Computed values

1. gas-phase reaction CH2CHCHCO → CH2CHCH + CO: a collision-limit estimate on PBE0-D3(BJ) with Lindemann falloff (remark: not checked against measurements; a species has a lower, rearranged form; the products need a change of spin) log10 of an upper bound on the rate constant in s⁻¹ (300 °C, in 100 Pa of N2) -8.8
2. gas-phase reaction Ru2Cl4(CO)6 → Ru2Cl4(CO)5 + CO: a collision-limit estimate on PBE0-D3(BJ) with Lindemann falloff (remark: not checked against measurements) log10 of an upper bound on the rate constant in s⁻¹ (300 °C, in 100 Pa of N2) 6.8
3. the gas-phase reaction ZrCl3 → ZrCl2 + Cl: a collision-limit estimate on ωB97M-V//PBE0-D3(BJ) with Lindemann falloff (remark: not checked against measurements; a ground state's spin is unsure) log10 of an upper bound on the rate constant in s⁻¹ (300 °C, in 100 Pa of N2) -32.4
4. gas-phase reaction MoOF3 → MoOF2 + F: a collision-limit estimate on PBE0-D3(BJ) with Lindemann falloff (remark: not checked against measurements) log10 of an upper bound on the rate constant in s⁻¹ (300 °C, in 100 Pa of N2) -24.1
5. the gas-phase reaction CH2C(NH2)NH2 → CH2C(NH)NH2 + H: a collision-limit estimate on r2SCAN-D4//PBE0-D3(BJ) with Lindemann falloff (remark: not checked against measurements) log10 of an upper bound on the rate constant in s⁻¹ (300 °C, in 100 Pa of N2) -13.6
6. gas-phase reaction POF3 → PF2O + F: a collision-limit estimate on r2SCAN-D4//PBE0-D3(BJ) with Lindemann falloff (remark: not checked against measurements) log10 of an upper bound on the rate constant in s⁻¹ (300 °C, in 100 Pa of N2) -35.4
7. gas-phase reaction Al(CH3)2Br → Al(CH3)2 + Br: a collision-limit estimate on ωB97M(2)//PBE0-D3(BJ) with Lindemann falloff (remark: not checked against measurements) log10 of an upper bound on the rate constant in s⁻¹ (300 °C, in 100 Pa of N2) -24.4
8. gas-phase reaction SiHCl3 → SiCl3 + H: a collision-limit estimate on ωB97M-V//PBE0-D3(BJ) with Lindemann falloff (remark: not checked against measurements) log10 of an upper bound on the rate constant in s⁻¹ (300 °C, in 100 Pa of N2) -19.6
9. gas-phase reaction Al(MeCp)Cl2 → Al(MeCp)Cl + Cl: a collision-limit estimate on r2SCAN-D4//PBE0-D3(BJ) with Lindemann falloff (remark: not checked against measurements) log10 of an upper bound on the rate constant in s⁻¹ (300 °C, in 100 Pa of N2) -25.4
10. gas-phase reaction Al(CH3)ClF → AlF + CH3Cl: transition-state theory on ωB97M(2)//PBE0-D3(BJ) with Lindemann falloff (remark: the same calculation in ωB97M-V missed its lab check on main-group rates; the program warned about an electronic state; a bond opens before this saddle, over an unknown barrier) log10 of an upper bound on the rate constant in s⁻¹ (300 °C, in 100 Pa of N2) -26.7
11. gas-phase reaction PtF5 → PtF4 + F: a collision-limit estimate on ωB97M(2)//PBE0-D3(BJ) with Lindemann falloff (remark: not checked against measurements; spin-orbit coupling is treated only roughly) log10 of an upper bound on the rate constant in s⁻¹ (300 °C, in 100 Pa of N2) 1.8
12. gas-phase reaction TiCpCl3 → TiCpCl2 + Cl: a collision-limit estimate on ωB97M-V//PBE0-D3(BJ) with Lindemann falloff (remark: not checked against measurements) log10 of an upper bound on the rate constant in s⁻¹ (300 °C, in 100 Pa of N2) -13.2
13. gas-phase reaction cyclo[CH(CH3)CH2CH2CH2CH2] → cyclo[C(CH3)CH2CH2CH2CH2] + H: a collision-limit estimate on CCSD(T)//PBE0-D3(BJ) with Lindemann falloff (remark: not checked against measurements) log10 of an upper bound on the rate constant in s⁻¹ (300 °C, in 100 Pa of N2) -18.6
14. gas-phase reaction SiF2I2 → SiF2I + I: a collision-limit estimate on ωB97M(2)//PBE0-D3(BJ) with Lindemann falloff (remark: not checked against measurements) log10 of an upper bound on the rate constant in s⁻¹ (300 °C, in 100 Pa of N2) -12.9
15. gas-phase reaction CH3C(CH3)NC(CH3)O → CH3C(CH3)NCO + CH3: a collision-limit estimate on CCSD(T)//PBE0-D3(BJ) with Lindemann falloff (remark: not checked against measurements) log10 of an upper bound on the rate constant in s⁻¹ (300 °C, in 100 Pa of N2) -9.4
16. gas-phase reaction Cu(hfac)(cod) → Cu(cod) + hfac, cod: 1,5-cyclooctadiene, hfac: hexafluoroacetylacetonate: a collision-limit estimate on PBE0-D3(BJ) with Lindemann falloff (remark: not checked against measurements) log10 of an upper bound on the rate constant in s⁻¹ (300 °C, in 100 Pa of N2) -23.0